DFT results

compound; case; method; remark; C_Q(¹⁷O) [MHz]
amorphous form of InGaZnO4; "O atom (bonded to 1 In, 2 Ga and 1 Zn; 3.07 Å from the defect) at interstitial H (charge -1; as H on metal; nearest metals Zn at 1.7 Å, In at 1.8 Å, Ga at 2.9 Å, Zn at 3.0 Å and In at 3.2 Å)"; LAK on r2SCAN geometries; "such values missed their lab check; a learned potential made the glass; usually not the lowest form at this charge; includes a lasting rearrangement of the glass"; -2.35